With PBEsol+D3(BJ), we obtain for alpha-Mg2C3 a hole effective mass mh* harmonically averaged over directions of 1.232 m0.
With SevenNet-0 (machine-learned potential), we obtain for SnZn3 [Pm-3m] an elastic stiffness coefficient c11 of 64.44 GPa, an elastic stiffness coefficient c12 of 50.26 GPa and an elastic stiffness coefficient c44 of -4.53 GPa.